With r2SCAN meta-GGA, we obtain for an extra Rh atom in amorphous Ga2O3 (charge +2, mean over cells' lowest sites) (remark: this method missed its lab check; a learned potential made the glass) a shortest interatomic distance from Rh of 1.94 Å.